Calculated properties

VNi3Se4 (P-42m) was studied in PET-OMat-S (machine-learned potential), where its average volume per atom equals 19.5 Å3/atom.